First-principles data

La5Sn3 in P63/mcm
functional: r2SCAN meta-GGA
volume: 34.8 Å³ per atom

monoclinic HfZrC(201) surface in C2/m
functional: r2SCAN meta-GGA
surface energy: 1.98 J/m²

trigonal TiTaN in P3m1
functional: r2SCAN meta-GGA
energy of formation: -1.27 eV per atom

orthorhombic LiNi₂Rh in Cmmm
functional: r2SCAN meta-GGA
density: 8.13 g/cm³
energy above competing phases: 43 meV/atom
cohesive energy: 4.12 eV/atom
states at Fermi level: 0.76 per eV per atom

La2Te2S in Cmc21
functional: HSE06 hybrid DFT
volume: 33.3 Å³ per atom

hexagonal MnFeAl in P6₃/mmc
functional: r2SCAN meta-GGA
volume: 13.4 Å³ per atom

cubic Mn₄C in Pm3̄m
functional: r2SCAN meta-GGA
density: 6.02 g/cm³
energy above competing phases: -29 meV/atom
cohesive energy: 4.18 eV/atom
states at Fermi level: 0.42 per eV per atom

TaIr2Zn in I4/mmm, (213) surface
functional: r2SCAN meta-GGA
surface energy: 2.62 J/m²